First-principles data

[HSE06+D3] Ba3I2O5Sc2 (I4/mmm, no. 139): theoretical minimum direct band gap = 4.74 eV, ρ_calc = 5.76 g/cm^3, energy relative to the most stable decomposition products = 7 meV per atom
[DFT-r2SCAN] arsenopyrite iron arsenic sulfide: theoretical minimum direct band gap = 1.00 eV; vs measured: band gap = 0.78 eV
[DFT-HSE06] BeHg2Te3 (Cc, no. 9): theoretical minimum direct band gap = 1.16 eV
[r2SCAN0] Ba4PtO6 (R-3c): theoretical minimum direct band gap = 4.51 eV, ρ_calc = 7.36 g/cm^3, energy relative to the most stable decomposition products = -28 meV per atom
[DFT-HSE06] SrZn2As2 (P-3m1): theoretical minimum direct band gap = 1.19 eV
[DFT-HSE06] Ag2HgS3SeSn (Cm, no. 8): theoretical minimum direct band gap = 0.81 eV
[DFT-HSE06] AgCa2F8La (I4/mmm, no. 139): theoretical minimum direct band gap = 5.69 eV
[DFT-HSE06] ordered Mg0.75Cd0.25O (Cm, no. 8): theoretical minimum direct band gap = 3.41 eV, ρ_calc = 4.02 g/cm^3, energy relative to the most stable decomposition products = 103 meV per atom